Simulation summary

transition-state theory on HSE06-D3(BJ)//r2SCAN+rVV10 gives Si2H6 adsorbed on amorphous SiO2 dried to 1.4 free OH per nm², with strained Si atoms exposed (1.45 nm² supercell) (remark: not checked against measurements; a lower, reacted state exists; one patch of a glass that a learned potential made; the slab has a lower form) a Arrhenius activation energy of molecular desorption (250 °C) of 0.54 eV, a log10 of the rate constant of molecular desorption in s⁻¹ (150 °C) of 9.1, a log10 of the rate constant of molecular desorption in s⁻¹ (250 °C) of 10.4, a log10 of the rate constant of molecular desorption in s⁻¹ (350 °C) of 11.2 and a log10 of the rate constant of molecular desorption in s⁻¹ (450 °C) of 11.8.